First-principles data

YCo₄B (P6/mmm, no. 191) was studied in r2SCAN, where its formation enthalpy equals -0.2 eV/atom. Within r2SCAN, NbRh4Pt4 (I4/mmm) is found to have a formation enthalpy of -0.4 eV/atom. Within r2SCAN+rVV10, AsTe3 (R-3m) is found to have a formation enthalpy of 0.1 eV/atom. Within r2SCAN, BaCa₂Ti₂H₁₄ (I4/mmm, no. 139) is found to have a formation enthalpy of -0.6 eV/atom. Within r2SCAN, CaCrO4 (I41/amd) is found to have a formation enthalpy of -2.5 eV/atom. Experiment gives CaCrO4 (I41/amd) a formation enthalpy of -1379 kJ/mol (298.15 K). CaY₂O₂ (I4/mmm, no. 139) was studied in r2SCAN, where its formation enthalpy equals -2.5 eV/atom. Within r2SCAN, Zr₃Bi (P6₃/mmc, no. 194) (no spin) is found to have a formation enthalpy of -0.2 eV/atom. Within HSE06, ZrV2O7 (Pa-3) is found to have a formation enthalpy of -2.8 eV/atom. Within r2SCAN, Ba₃Ga₄O₉ (P1̄, no. 2) is found to have a formation enthalpy of -2.5 eV/atom. LaPrMn4Si4 (P4/mmm) was studied in r2SCAN, where its formation enthalpy equals -0.6 eV/atom. Within r2SCAN+U, low-temperature orthorhombic La₂NiO₄ is found to have a formation enthalpy of -3.0 eV/atom. cubic potassium hexahydridosilicate was studied in r2SCAN, where its formation enthalpy equals -0.3 eV/atom. NbRh (P4/mmm, no. 123) was studied in r2SCAN, where its formation enthalpy equals -0.5 eV/atom. La₂In (P6̄m2, no. 187) was studied in r2SCAN, where its formation enthalpy equals -0.5 eV/atom. ScTiGe (I4/mmm, no. 139) (no spin) was studied in r2SCAN, where its formation enthalpy equals -0.7 eV/atom. Within r2SCAN, FeCo₆Ga₅ (Cmmm, no. 65) is found to have a formation enthalpy of -0.2 eV/atom.